First-principles data

According to PBE+D3(BJ), Br at the Se position (site 1 of 2) in monoclinic Sn₄S₃Se₂Te₃ [Pm] (1/4 substitution) has a substitution energy of -0.57 eV.
At the PBEsol level, Fe at the Mn position in cubic manganous sulfide (MnS) [Fm3̄m] (1/16 substitution) (remark: not the ground state) shows a density of states within about 0.4 eV of the Fermi level of 0.654 states/eV per atom, a spin polarisation near the Fermi level of -23.43 %, a net spin moment of the cell of 65.93 μB and a largest spin moment on one atom of 3.775 μB.
According to PBEsol, Si at the Al position in trigonal Ti₄Al₂CN [P3̄m1] (1/8 substitution) has a substitution energy of -0.44 eV.
According to PBEsol, Zr2PtZn [P4mm] has a lattice constant a of 3.348 Å and a lattice constant c of 6.463 Å.
At the PBEsol level, Si at the P position in rhombohedral Zn₂PI [R3m] (1/7 substitution) (remark: doubtful: the moment doesn't fit the electron count, so bands are partly filled on this k-mesh) shows a net spin moment of the cell of 0.543 μB and a largest spin moment on one atom of 0.053 μB.
According to WC, monoclinic Li₂Ga₂SO₃ [Pc] has a mean electron mass of 0.36 electron masses.
According to HSEsol, HfZrTi2O8 [P1] (remark: doubtful: it includes the strain energy of another functional's geometry) has an energy of mixing from ZrTiO4 and HfTiO4 in the Pc structure of 0.190 meV/atom.
At the PBE+D3(BJ) level, monoclinic Sb₂AsPO₈ [Pm] shows a mean electron mass of 0.78 electron masses.
According to PBE, trigonal Sr₂PbMgNb₂O₉ [P3̄m1] (remark: doubtful) has a mean electron mass of 0.75 electron masses.
According to PBE, a neutral W vacancy in Tl2WCl6 [Fm-3m] (36-atom cell) has a mean outward shift of the defect site's first shell of neighbours of 0.354 Å and a largest shift of a host atom of 0.765 Å.
According to PBE, alpha-aluminum(III) oxide(0001) surface (thickness t = 8.7 Å) has a surface energy of 1.55 J/m². Experimentally, Al2O3 (R-3c) has a mean surface energy of 1 J/m² (from equilibrium with liquid nickel, sessile drop).
At the PBE+D3(BJ) level, P at the S position (site 2 of 3) in trigonal ZrGeS₃Se [P3m1] (P doping level: 16.7%) shows a lattice constant a of 3.518 Å, a lattice constant c of 11.61 Å, a mean distance from the doped site to its 3 nearest neighbours of 2.619 Å and a change in volume per atom of -2.281 %.